First-principles data

a shorted capacitor of tetragonal (P4mm) BaTiO3 (001) between Ir-ended IrAl(001) electrodes (17 cation planes thick, ending in BaO, CsCl-type IrAl strained to fit the film, abrupt single-domain model, at the interface that the polarization points toward) was studied in r²SCAN+rVV10 (remark: not checked against measurements; the electrode is strained by up to 6.2%), where its interfacial Ba–Ir contact density (Ba in the film, Ir in the electrode) equals 31.8 per nm², its minimum distance between Ba in the film and Ir in the electrode equals 3.17 Å and its average Ba(film)–Ir(electrode) bond length equals 4.01 Å.